Relaxed structures from a DFT study of the etch step (*Si)2(*SiBr)SiBr + H2O(g) + H2O(g) → (*Si)2(*SiBr)Si(OH) + HBr(g) + H2O(g) (H2O replacing Br, with a second H2O as the proton's relay) on Si(100)-(2×1), with one Br on each dimer atom

They can include metastable forms, forms that only their symmetry keeps from distorting, and reference structures, such as a clean host or a free molecule. Many lattices were held, and may come from another functional. Learned potentials proposed many of the starting structures, and made any amorphous part.

A slab (8 Br, 20 H, 2 O and 56 Si atoms), relaxed in r2SCAN+rVV10 with the first 32 atoms held:
86
Lattice="10.8715 0 0 0 10.8715 0 0 0 27.5" pbc="T T F"
H 0.806 0.806 6.004
H 6.24 0.804 6
H 1.912 1.912 6.004
H 7.349 1.914 6
H 3.524 3.524 6.004
H 8.958 3.522 6
H 4.63 4.63 6.004
H 10.067 4.632 6
H 0.804 6.24 6
H 6.242 6.242 6.004
H 1.914 7.349 6
H 7.348 7.348 6.004
H 3.522 8.958 6
H 8.959 8.959 6.004
H 4.632 10.067 6
H 10.066 10.066 6.004
Si 0 0 6.927
Si 5.436 0 6.927
Si 2.718 2.718 6.927
Si 8.154 2.718 6.927
Si 0 5.436 6.927
Si 5.436 5.436 6.927
Si 2.718 8.154 6.927
Si 8.154 8.154 6.927
Si 4.077 1.359 8.286
Si 9.513 1.359 8.286
Si 1.359 4.077 8.286
Si 6.795 4.077 8.286
Si 4.077 6.795 8.286
Si 9.513 6.795 8.286
Si 1.359 9.513 8.286
Si 6.795 9.513 8.286
Si 8.135 0.02 9.644
Si 5.458 2.699 9.634
Si 10.845 2.743 9.644
Si 8.178 5.416 9.638
Si 2.693 5.461 9.644
Si 0.024 8.132 9.641
Si 5.415 8.173 9.645
Si 2.738 10.844 9.633
Si 1.353 1.344 10.905
Si 4.076 4.073 10.911
Si 6.802 6.793 10.921
Si 9.516 9.507 10.924
Si 6.796 1.369 11.066
Si 9.519 4.099 11.08
Si 1.351 6.796 11.084
Si 4.06 9.501 11.073
Si 2.71 2.702 12.209
Si 5.437 5.433 12.232
Si 0.004 10.865 12.247
Si 8.174 8.138 12.252
Si 5.424 0.001 12.437
Si 8.148 2.744 12.459
Si 0.015 5.436 12.5
Si 2.704 8.149 12.494
Si 9.588 1.336 13.689
Si 4.001 1.411 13.687
Si 1.517 4.047 13.703
Si 6.706 4.142 13.727
Si 4.152 6.719 13.713
Si 6.866 9.478 13.673
Si 9.46 6.862 13.777
Si 1.273 9.568 13.764
Si 2.201 0.524 14.911
Si 0.528 2.26 14.871
Si 4.887 3.203 14.898
Si 7.629 5.946 14.942
Si 5.952 7.686 14.87
Si 8.629 10.435 14.88
Si 10.305 8.721 14.983
Si 3.237 5.03 15.071
Br 1.475 6.041 16.251
O 4.234 5.337 16.735
Br 5.602 2.466 16.901
Br 8.061 0.092 16.962
Br 10.816 2.705 17.003
H 4.262 6.272 17.033
Br 5.357 8.309 16.964
Br 2.69 0.076 17.05
Br 8.1 5.463 17.064
Br 10.557 8.549 17.197
H 3.781 4.768 17.46
H 2.045 3.697 18.047
H 3.353 2.896 18.208
O 2.97 3.777 18.333

A slab (8 Br, 20 H, 2 O and 56 Si atoms), relaxed in r2SCAN+rVV10 with the first 32 atoms held:
86
Lattice="10.8715 0 0 0 10.8715 0 0 0 27.5" pbc="T T F"
H 0.806 0.806 6.004
H 6.24 0.804 6
H 1.912 1.912 6.004
H 7.349 1.914 6
H 3.524 3.524 6.004
H 8.958 3.522 6
H 4.63 4.63 6.004
H 10.067 4.632 6
H 0.804 6.24 6
H 6.242 6.242 6.004
H 1.914 7.349 6
H 7.348 7.348 6.004
H 3.522 8.958 6
H 8.959 8.959 6.004
H 4.632 10.067 6
H 10.066 10.066 6.004
Si 0 0 6.927
Si 5.436 0 6.927
Si 2.718 2.718 6.927
Si 8.154 2.718 6.927
Si 0 5.436 6.927
Si 5.436 5.436 6.927
Si 2.718 8.154 6.927
Si 8.154 8.154 6.927
Si 4.077 1.359 8.286
Si 9.513 1.359 8.286
Si 1.359 4.077 8.286
Si 6.795 4.077 8.286
Si 4.077 6.795 8.286
Si 9.513 6.795 8.286
Si 1.359 9.513 8.286
Si 6.795 9.513 8.286
Si 8.139 0.016 9.644
Si 5.449 2.701 9.64
Si 10.854 2.743 9.642
Si 8.182 5.414 9.635
Si 2.694 5.458 9.644
Si 0.019 8.129 9.641
Si 5.417 8.172 9.641
Si 2.732 10.855 9.637
Si 1.361 1.365 10.925
Si 4.055 4.063 10.927
Si 6.811 6.795 10.913
Si 9.505 9.493 10.931
Si 6.801 1.37 11.059
Si 9.542 4.107 11.072
Si 1.342 6.784 11.079
Si 4.061 9.507 11.059
Si 5.445 5.425 12.208
Si 0.004 10.862 12.231
Si 2.663 2.753 12.277
Si 8.173 8.117 12.271
Si 5.428 0.001 12.425
Si 8.178 2.744 12.434
Si 0.001 5.455 12.527
Si 2.695 8.149 12.462
Si 9.574 1.308 13.679
Si 4.018 1.423 13.667
Si 6.781 4.174 13.692
Si 4.154 6.731 13.671
Si 6.837 9.452 13.662
Si 1.284 9.574 13.736
Si 9.479 6.88 13.843
Si 1.4 4.063 13.864
Si 2.247 0.503 14.897
Si 0.504 2.156 14.922
Si 5.014 3.187 14.852
Si 3.352 4.888 14.877
Si 5.907 7.678 14.891
Si 8.588 10.417 14.867
Si 7.613 5.984 14.968
Si 10.324 8.771 14.987
Br 0.294 5.608 16.056
O 3.152 5.277 16.563
H 2.251 5.741 16.621
Br 7.845 0.005 16.914
Br 2.869 0.092 17.015
Br 5.566 2.714 16.981
Br 5.216 8.143 16.957
Br 10.681 2.284 17.071
Br 7.873 5.528 17.128
Br 10.777 8.763 17.172
H 2.993 4.415 17.272
H 1.755 3.143 17.903
H 3.254 2.709 17.968
O 2.66 3.467 18.111

A slab (8 Br, 20 H, 2 O and 56 Si atoms), relaxed in r2SCAN+rVV10 with the first 32 atoms held:
86
Lattice="10.8715 0 0 0 10.8715 0 0 0 27.5" pbc="T T F"
H 0.806 0.806 6.004
H 6.24 0.804 6
H 1.912 1.912 6.004
H 7.349 1.914 6
H 3.524 3.524 6.004
H 8.958 3.522 6
H 4.63 4.63 6.004
H 10.067 4.632 6
H 0.804 6.24 6
H 6.242 6.242 6.004
H 1.914 7.349 6
H 7.348 7.348 6.004
H 3.522 8.958 6
H 8.959 8.959 6.004
H 4.632 10.067 6
H 10.066 10.066 6.004
Si 0 0 6.927
Si 5.436 0 6.927
Si 2.718 2.718 6.927
Si 8.154 2.718 6.927
Si 0 5.436 6.927
Si 5.436 5.436 6.927
Si 2.718 8.154 6.927
Si 8.154 8.154 6.927
Si 4.077 1.359 8.286
Si 9.513 1.359 8.286
Si 1.359 4.077 8.286
Si 6.795 4.077 8.286
Si 4.077 6.795 8.286
Si 9.513 6.795 8.286
Si 1.359 9.513 8.286
Si 6.795 9.513 8.286
Si 8.132 0.022 9.64
Si 5.459 2.694 9.64
Si 10.851 2.74 9.635
Si 8.173 5.414 9.646
Si 2.697 5.457 9.641
Si 0.022 8.132 9.641
Si 5.414 8.175 9.636
Si 2.742 10.849 9.645
Si 1.36 1.367 10.916
Si 4.081 4.076 10.915
Si 6.785 6.796 10.92
Si 9.511 9.512 10.918
Si 6.795 1.357 11.075
Si 9.516 4.071 11.072
Si 1.359 6.795 11.073
Si 4.083 9.506 11.075
Si 0.001 0.006 12.23
Si 2.722 2.724 12.237
Si 5.425 5.438 12.244
Si 8.145 8.156 12.235
Si 8.158 2.711 12.47
Si 0.003 5.428 12.464
Si 2.73 8.144 12.469
Si 5.444 10.863 12.474
Si 9.571 1.277 13.726
Si 4.017 1.42 13.708
Si 1.438 4.022 13.724
Si 6.742 4.15 13.706
Si 4.123 6.707 13.745
Si 9.442 6.853 13.695
Si 6.864 9.441 13.739
Si 1.306 9.583 13.693
Si 2.209 0.515 14.915
Si 0.502 2.219 14.897
Si 4.948 3.219 14.893
Si 7.65 5.949 14.932
Si 5.924 7.639 14.928
Si 10.402 8.63 14.887
Si 8.686 10.332 14.947
Si 3.224 4.906 15.006
O 2.992 5.087 16.623
Br 0.214 7.976 16.899
Br 2.701 0.052 17.043
Br 5.556 2.655 16.97
Br 10.869 2.816 16.985
Br 8.185 5.479 17.031
H 2.245 5.56 17.033
Br 5.325 8.111 17.016
Br 8.23 10.784 17.073
H 3.379 3.666 18.186
H 2.396 2.556 18.588
O 2.894 3.305 18.951
H 1.996 4.338 19.203
Br 1.054 5.585 19.33

A slab (8 Br, 20 H, 2 O and 56 Si atoms), relaxed in r2SCAN+rVV10 with the first 32 atoms held:
86
Lattice="10.8715 0 0 0 10.8715 0 0 0 27.5" pbc="T T F"
H 0.806 0.806 6.004
H 6.24 0.804 6
H 1.912 1.912 6.004
H 7.349 1.914 6
H 3.524 3.524 6.004
H 8.958 3.522 6
H 4.63 4.63 6.004
H 10.067 4.632 6
H 0.804 6.24 6
H 6.242 6.242 6.004
H 1.914 7.349 6
H 7.348 7.348 6.004
H 3.522 8.958 6
H 8.959 8.959 6.004
H 4.632 10.067 6
H 10.066 10.066 6.004
Si 0 0 6.927
Si 5.436 0 6.927
Si 2.718 2.718 6.927
Si 8.154 2.718 6.927
Si 0 5.436 6.927
Si 5.436 5.436 6.927
Si 2.718 8.154 6.927
Si 8.154 8.154 6.927
Si 4.077 1.359 8.286
Si 9.513 1.359 8.286
Si 1.359 4.077 8.286
Si 6.795 4.077 8.286
Si 4.077 6.795 8.286
Si 9.513 6.795 8.286
Si 1.359 9.513 8.286
Si 6.795 9.513 8.286
Si 8.132 0.021 9.642
Si 5.458 2.695 9.64
Si 10.85 2.74 9.64
Si 8.177 5.413 9.64
Si 2.695 5.458 9.641
Si 0.021 8.132 9.641
Si 5.414 8.176 9.64
Si 2.74 10.849 9.639
Si 1.359 1.358 10.915
Si 4.077 4.076 10.916
Si 6.797 6.797 10.914
Si 9.513 9.512 10.92
Si 6.795 1.358 11.075
Si 9.513 4.077 11.073
Si 1.358 6.796 11.075
Si 4.077 9.514 11.073
Si 0.002 0 12.238
Si 2.717 2.716 12.233
Si 5.438 5.438 12.231
Si 8.153 8.152 12.241
Si 8.157 2.716 12.468
Si 10.87 5.436 12.471
Si 2.717 8.157 12.469
Si 5.436 10.87 12.472
Si 9.58 1.293 13.719
Si 4.008 1.423 13.714
Si 1.424 4.009 13.712
Si 6.731 4.143 13.708
Si 4.143 6.73 13.709
Si 9.448 6.862 13.724
Si 6.861 9.447 13.723
Si 1.293 9.579 13.722
Si 2.213 0.507 14.93
Si 0.505 2.215 14.927
Si 4.931 3.225 14.911
Si 3.222 4.934 14.912
Si 7.644 5.939 14.922
Si 5.936 7.647 14.927
Si 10.368 8.661 14.933
Si 8.658 10.37 14.93
Br 2.731 0.02 17.033
Br 8.141 0.027 17.021
Br 0.015 2.734 17.028
Br 5.448 2.713 17.009
Br 8.153 5.415 17.028
Br 2.713 5.455 17.007
Br 5.42 8.144 17.031
Br 0.019 8.151 17.028
H 2.826 2.699 18.669
H 5.409 5.385 18.752
H 3.63 3.681 19.517
O 3.012 2.935 19.583
O 4.922 5.169 19.556
H 5.591 5.091 20.243

A slab (8 Br, 20 H, 2 O and 56 Si atoms), relaxed in r2SCAN+rVV10 with the first 32 atoms held:
86
Lattice="10.8715 0 0 0 10.8715 0 0 0 27.5" pbc="T T F"
H 0.806 0.806 6.004
H 6.24 0.804 6
H 1.912 1.912 6.004
H 7.349 1.914 6
H 3.524 3.524 6.004
H 8.958 3.522 6
H 4.63 4.63 6.004
H 10.067 4.632 6
H 0.804 6.24 6
H 6.242 6.242 6.004
H 1.914 7.349 6
H 7.348 7.348 6.004
H 3.522 8.958 6
H 8.959 8.959 6.004
H 4.632 10.067 6
H 10.066 10.066 6.004
Si 0 0 6.927
Si 5.436 0 6.927
Si 2.718 2.718 6.927
Si 8.154 2.718 6.927
Si 0 5.436 6.927
Si 5.436 5.436 6.927
Si 2.718 8.154 6.927
Si 8.154 8.154 6.927
Si 4.077 1.359 8.286
Si 9.513 1.359 8.286
Si 1.359 4.077 8.286
Si 6.795 4.077 8.286
Si 4.077 6.795 8.286
Si 9.513 6.795 8.286
Si 1.359 9.513 8.286
Si 6.795 9.513 8.286
Si 8.132 0.022 9.64
Si 5.458 2.695 9.641
Si 10.849 2.74 9.64
Si 8.176 5.414 9.641
Si 2.696 5.458 9.64
Si 0.022 8.131 9.641
Si 5.414 8.176 9.64
Si 2.74 10.85 9.641
Si 1.358 1.36 10.916
Si 4.076 4.077 10.916
Si 6.795 6.797 10.916
Si 9.513 9.514 10.917
Si 6.796 1.358 11.075
Si 9.513 4.076 11.075
Si 1.36 6.794 11.075
Si 4.077 9.512 11.075
Si 0 0.001 12.237
Si 2.717 2.718 12.236
Si 5.436 5.437 12.234
Si 8.154 8.155 12.237
Si 8.156 2.716 12.47
Si 0.002 5.435 12.472
Si 2.718 8.154 12.472
Si 5.437 10.87 12.471
Si 9.58 1.292 13.719
Si 4.009 1.423 13.713
Si 1.423 4.007 13.721
Si 6.728 4.143 13.71
Si 4.144 6.729 13.719
Si 9.449 6.862 13.715
Si 6.865 9.449 13.722
Si 1.292 9.579 13.717
Si 2.214 0.505 14.925
Si 0.503 2.211 14.935
Si 4.938 3.214 14.923
Si 3.23 4.922 14.918
Si 7.657 5.933 14.923
Si 5.951 7.642 14.921
Si 10.367 8.659 14.927
Si 8.66 10.37 14.936
Br 8.147 0.035 17.024
Br 5.495 2.7 17.005
Br 10.851 2.724 17.027
Br 2.707 5.447 17.025
Br 8.179 5.379 17.006
Br 0.02 8.135 17.019
Br 5.438 8.165 17.03
Br 2.747 10.859 17.016
H 4.817 5.015 18.8
H 5.931 6.041 18.823
O 5.515 5.362 19.37
O 7.45 3.306 19.542
H 6.782 4.017 19.565
H 7.599 3.081 20.465

A slab (8 Br, 20 H, 2 O and 56 Si atoms), relaxed in r2SCAN+rVV10 with the first 32 atoms held:
86
Lattice="10.8715 0 0 0 10.8715 0 0 0 27.5" pbc="T T F"
H 0.806 0.806 6.004
H 6.24 0.804 6
H 1.912 1.912 6.004
H 7.349 1.914 6
H 3.524 3.524 6.004
H 8.958 3.522 6
H 4.63 4.63 6.004
H 10.067 4.632 6
H 0.804 6.24 6
H 6.242 6.242 6.004
H 1.914 7.349 6
H 7.348 7.348 6.004
H 3.522 8.958 6
H 8.959 8.959 6.004
H 4.632 10.067 6
H 10.066 10.066 6.004
Si 0 0 6.927
Si 5.436 0 6.927
Si 2.718 2.718 6.927
Si 8.154 2.718 6.927
Si 0 5.436 6.927
Si 5.436 5.436 6.927
Si 2.718 8.154 6.927
Si 8.154 8.154 6.927
Si 4.077 1.359 8.286
Si 9.513 1.359 8.286
Si 1.359 4.077 8.286
Si 6.795 4.077 8.286
Si 4.077 6.795 8.286
Si 9.513 6.795 8.286
Si 1.359 9.513 8.286
Si 6.795 9.513 8.286
Si 8.129 0.028 9.64
Si 5.456 2.7 9.641
Si 10.844 2.742 9.64
Si 8.171 5.416 9.641
Si 2.7 5.456 9.643
Si 0.028 8.13 9.638
Si 5.415 8.172 9.644
Si 2.742 10.843 9.637
Si 1.356 1.352 10.901
Si 4.079 4.078 10.928
Si 6.793 6.792 10.927
Si 9.519 9.516 10.902
Si 6.79 1.367 11.077
Si 9.502 4.081 11.076
Si 1.365 6.794 11.076
Si 4.076 9.507 11.077
Si 0.001 -0.001 12.227
Si 2.71 2.702 12.22
Si 8.166 8.162 12.22
Si 5.434 5.438 12.265
Si 5.434 0 12.465
Si 8.134 2.736 12.484
Si -0.001 5.436 12.462
Si 2.727 8.143 12.485
Si 9.571 1.299 13.694
Si 4.003 1.421 13.709
Si 1.426 4.004 13.689
Si 9.453 6.871 13.704
Si 6.861 9.44 13.693
Si 1.294 9.577 13.712
Si 6.713 4.155 13.77
Si 4.147 6.721 13.761
Si 2.196 0.51 14.913
Si 0.494 2.213 14.899
Si 3.191 4.918 14.941
Si 7.674 5.972 14.944
Si 5.948 7.674 14.95
Si 10.358 8.677 14.914
Si 8.653 10.377 14.898
Si 4.898 3.2 14.957
Br 2.202 5.534 16.847
Br 8.497 5.392 16.944
O 5.33 5.528 16.87
Br 5.365 8.661 16.867
Br 8.232 0.03 17.016
Br 5.466 2.373 16.953
Br 10.853 2.638 17.019
Br 2.589 0.044 17.054
Br 10.806 8.284 17.057
H 6.033 4.956 17.203
H 4.939 5.904 17.689
H 4.146 7.361 19.114
O 4.382 6.448 19.316
H 3.537 5.999 19.432

A slab (8 Br, 20 H, 2 O and 56 Si atoms), relaxed in r2SCAN+rVV10 with the first 32 atoms held:
86
Lattice="10.8715 0 0 0 10.8715 0 0 0 27.5" pbc="T T F"
H 0.806 0.806 6.004
H 6.24 0.804 6
H 1.912 1.912 6.004
H 7.349 1.914 6
H 3.524 3.524 6.004
H 8.958 3.522 6
H 4.63 4.63 6.004
H 10.067 4.632 6
H 0.804 6.24 6
H 6.242 6.242 6.004
H 1.914 7.349 6
H 7.348 7.348 6.004
H 3.522 8.958 6
H 8.959 8.959 6.004
H 4.632 10.067 6
H 10.066 10.066 6.004
Si 0 0 6.927
Si 5.436 0 6.927
Si 2.718 2.718 6.927
Si 8.154 2.718 6.927
Si 0 5.436 6.927
Si 5.436 5.436 6.927
Si 2.718 8.154 6.927
Si 8.154 8.154 6.927
Si 4.077 1.359 8.286
Si 9.513 1.359 8.286
Si 1.359 4.077 8.286
Si 6.795 4.077 8.286
Si 4.077 6.795 8.286
Si 9.513 6.795 8.286
Si 1.359 9.513 8.286
Si 6.795 9.513 8.286
Si 8.131 0.022 9.64
Si 5.458 2.696 9.641
Si 10.85 2.74 9.641
Si 8.176 5.414 9.64
Si 2.695 5.458 9.64
Si 0.022 8.131 9.64
Si 5.414 8.176 9.641
Si 2.74 10.85 9.641
Si 1.359 1.359 10.918
Si 4.075 4.077 10.916
Si 6.796 6.795 10.917
Si 9.512 9.511 10.915
Si 6.795 1.359 11.074
Si 9.512 4.077 11.075
Si 1.359 6.794 11.075
Si 4.076 9.513 11.075
Si 2.718 2.718 12.239
Si 5.436 5.435 12.233
Si 8.154 8.154 12.238
Si -0.001 10.869 12.234
Si 5.436 0 12.47
Si 8.153 2.718 12.47
Si 0 5.436 12.473
Si 2.717 8.153 12.471
Si 9.581 1.292 13.712
Si 4.012 1.425 13.719
Si 1.422 4.009 13.722
Si 6.728 4.145 13.714
Si 4.146 6.73 13.714
Si 9.446 6.859 13.722
Si 6.861 9.448 13.717
Si 1.292 9.579 13.718
Si 2.214 0.504 14.925
Si 0.503 2.209 14.928
Si 4.936 3.22 14.931
Si 3.229 4.928 14.915
Si 7.648 5.938 14.928
Si 5.944 7.649 14.925
Si 10.359 8.665 14.922
Si 8.653 10.375 14.929
Br 8.143 0.036 17.018
Br 5.453 2.71 17.025
Br 10.804 2.698 17.015
Br 8.124 5.363 17.017
Br 2.731 5.491 17.016
Br 0.002 8.175 17.037
Br 5.44 8.169 17.023
Br 2.73 10.849 17.02
H 10.58 5.872 18.486
H 0.755 4.852 18.895
O 0.016 5.362 19.248
O 8.833 3.46 19.544
H 9.535 4.137 19.577
H 8.513 3.392 20.448

A slab (7 Br, 17 H, 1 O and 56 Si atoms), relaxed in r2SCAN+rVV10 with the first 32 atoms held:
81
Lattice="10.8715 0 0 0 10.8715 0 0 0 27.5" pbc="T T F"
H 0.806 0.806 6.004
H 6.24 0.804 6
H 1.912 1.912 6.004
H 7.349 1.914 6
H 3.524 3.524 6.004
H 8.958 3.522 6
H 4.63 4.63 6.004
H 10.067 4.632 6
H 0.804 6.24 6
H 6.242 6.242 6.004
H 1.914 7.349 6
H 7.348 7.348 6.004
H 3.522 8.958 6
H 8.959 8.959 6.004
H 4.632 10.067 6
H 10.066 10.066 6.004
Si 0 0 6.927
Si 5.436 0 6.927
Si 2.718 2.718 6.927
Si 8.154 2.718 6.927
Si 0 5.436 6.927
Si 5.436 5.436 6.927
Si 2.718 8.154 6.927
Si 8.154 8.154 6.927
Si 4.077 1.359 8.286
Si 9.513 1.359 8.286
Si 1.359 4.077 8.286
Si 6.795 4.077 8.286
Si 4.077 6.795 8.286
Si 9.513 6.795 8.286
Si 1.359 9.513 8.286
Si 6.795 9.513 8.286
Si 8.131 0.022 9.641
Si 5.462 2.693 9.639
Si 10.849 2.74 9.639
Si 8.171 5.415 9.642
Si 2.696 5.458 9.639
Si 0.019 8.136 9.642
Si 5.414 8.175 9.641
Si 2.742 10.847 9.64
Si 1.36 1.358 10.913
Si 4.083 4.076 10.908
Si 6.789 6.794 10.923
Si 9.508 9.516 10.923
Si 6.797 1.357 11.078
Si 9.505 4.072 11.071
Si 1.358 6.798 11.069
Si 4.081 9.513 11.076
Si -0.001 0.008 12.24
Si 2.731 2.711 12.221
Si 5.428 5.432 12.242
Si 8.149 8.154 12.243
Si 8.151 2.715 12.48
Si 10.866 5.432 12.452
Si 2.723 8.151 12.466
Si 5.443 10.868 12.478
Si 9.577 1.292 13.737
Si 4.019 1.427 13.717
Si 1.438 4.017 13.675
Si 6.718 4.136 13.724
Si 4.13 6.721 13.725
Si 9.445 6.851 13.71
Si 6.865 9.444 13.738
Si 1.295 9.576 13.706
Si 2.218 0.5 14.915
Si 0.532 2.229 14.893
Si 4.9 3.243 14.928
Si 7.645 5.934 14.922
Si 5.931 7.638 14.929
Si 10.385 8.634 14.919
Si 8.677 10.351 14.944
Si 3.183 4.95 14.955
O 2.762 5.405 16.475
H 2.137 4.837 16.944
Br 8.194 0.027 17.044
Br 5.375 2.743 17.047
Br 0.159 2.883 17.009
Br 8.163 5.407 17.018
Br 0.106 8.037 16.978
Br 5.375 8.107 17.028
Br 2.713 10.854 17.017

A slab (7 Br, 17 H, 1 O and 56 Si atoms), relaxed in r2SCAN+rVV10 with the first 32 atoms held:
81
Lattice="10.8715 0 0 0 10.8715 0 0 0 27.5" pbc="T T F"
H 0.806 0.806 6.004
H 6.24 0.804 6
H 1.912 1.912 6.004
H 7.349 1.914 6
H 3.524 3.524 6.004
H 8.958 3.522 6
H 4.63 4.63 6.004
H 10.067 4.632 6
H 0.804 6.24 6
H 6.242 6.242 6.004
H 1.914 7.349 6
H 7.348 7.348 6.004
H 3.522 8.958 6
H 8.959 8.959 6.004
H 4.632 10.067 6
H 10.066 10.066 6.004
Si 0 0 6.927
Si 5.436 0 6.927
Si 2.718 2.718 6.927
Si 8.154 2.718 6.927
Si 0 5.436 6.927
Si 5.436 5.436 6.927
Si 2.718 8.154 6.927
Si 8.154 8.154 6.927
Si 4.077 1.359 8.286
Si 9.513 1.359 8.286
Si 1.359 4.077 8.286
Si 6.795 4.077 8.286
Si 4.077 6.795 8.286
Si 9.513 6.795 8.286
Si 1.359 9.513 8.286
Si 6.795 9.513 8.286
Si 8.132 0.022 9.641
Si 5.463 2.693 9.639
Si 10.849 2.74 9.639
Si 8.172 5.415 9.642
Si 2.696 5.458 9.639
Si 0.02 8.136 9.642
Si 5.415 8.175 9.641
Si 2.742 10.848 9.64
Si 1.36 1.358 10.913
Si 4.083 4.076 10.909
Si 6.79 6.794 10.923
Si 9.509 9.516 10.923
Si 6.798 1.357 11.078
Si 9.506 4.072 11.072
Si 1.359 6.798 11.07
Si 4.082 9.513 11.075
Si -0.001 0.008 12.241
Si 2.731 2.712 12.221
Si 5.429 5.432 12.242
Si 8.149 8.155 12.243
Si 8.152 2.715 12.48
Si 10.868 5.433 12.455
Si 2.723 8.153 12.465
Si 5.443 10.868 12.477
Si 9.577 1.292 13.738
Si 4.019 1.428 13.717
Si 1.441 4.018 13.679
Si 6.719 4.136 13.724
Si 4.132 6.723 13.723
Si 9.444 6.852 13.709
Si 6.865 9.445 13.738
Si 1.296 9.577 13.707
Si 2.218 0.502 14.914
Si 0.532 2.23 14.894
Si 4.904 3.242 14.928
Si 7.645 5.935 14.922
Si 5.932 7.639 14.929
Si 10.387 8.634 14.919
Si 8.679 10.351 14.945
Si 3.191 4.953 14.955
O 2.783 5.411 16.479
Br 8.198 0.017 17.048
Br 5.38 2.744 17.047
Br 0.151 2.883 17.008
H 2.185 4.829 16.966
Br 8.161 5.41 17.019
Br 0.113 8.033 16.975
Br 5.372 8.108 17.026
Br 2.712 10.864 17.019

A slab (7 Br, 17 H, 1 O and 56 Si atoms), relaxed in r2SCAN+rVV10 with the first 32 atoms held:
81
Lattice="10.8715 0 0 0 10.8715 0 0 0 27.5" pbc="T T F"
H 0.806 0.806 6.004
H 6.24 0.804 6
H 1.912 1.912 6.004
H 7.349 1.914 6
H 3.524 3.524 6.004
H 8.958 3.522 6
H 4.63 4.63 6.004
H 10.067 4.632 6
H 0.804 6.24 6
H 6.242 6.242 6.004
H 1.914 7.349 6
H 7.348 7.348 6.004
H 3.522 8.958 6
H 8.959 8.959 6.004
H 4.632 10.067 6
H 10.066 10.066 6.004
Si 0 0 6.927
Si 5.436 0 6.927
Si 2.718 2.718 6.927
Si 8.154 2.718 6.927
Si 0 5.436 6.927
Si 5.436 5.436 6.927
Si 2.718 8.154 6.927
Si 8.154 8.154 6.927
Si 4.077 1.359 8.286
Si 9.513 1.359 8.286
Si 1.359 4.077 8.286
Si 6.795 4.077 8.286
Si 4.077 6.795 8.286
Si 9.513 6.795 8.286
Si 1.359 9.513 8.286
Si 6.795 9.513 8.286
Si 8.13 0.023 9.641
Si 5.461 2.693 9.639
Si 10.849 2.738 9.64
Si 8.175 5.412 9.642
Si 2.697 5.457 9.639
Si 0.019 8.134 9.639
Si 5.415 8.177 9.639
Si 2.742 10.85 9.642
Si 1.36 1.361 10.918
Si 4.08 4.073 10.911
Si 6.791 6.793 10.917
Si 9.509 9.515 10.919
Si 6.795 1.359 11.08
Si 9.506 4.066 11.074
Si 1.357 6.796 11.067
Si 4.087 9.519 11.074
Si 10.867 0.006 12.238
Si 2.724 2.719 12.234
Si 5.434 5.429 12.234
Si 8.146 8.157 12.237
Si 5.444 0.004 12.486
Si 8.149 2.71 12.487
Si 0 5.425 12.452
Si 2.728 8.154 12.453
Si 9.579 1.283 13.743
Si 4.014 1.435 13.727
Si 1.435 4.02 13.703
Si 6.716 4.139 13.728
Si 4.131 6.718 13.703
Si 9.439 6.842 13.694
Si 6.87 9.446 13.742
Si 1.309 9.583 13.695
Si 2.209 0.51 14.923
Si 0.513 2.231 14.915
Si 4.907 3.245 14.946
Si 7.639 5.944 14.923
Si 5.921 7.641 14.914
Si 10.406 8.615 14.885
Si 3.197 4.955 14.968
Si 8.694 10.331 14.956
O 2.844 5.308 16.53
H 2.17 5.977 16.708
Br 0.211 7.937 16.918
Br 5.449 2.708 17.035
Br 0.048 2.831 17.006
Br 8.151 5.464 17.031
Br 5.332 8.111 17.007
Br 2.696 10.87 17.029
Br 8.229 10.799 17.079
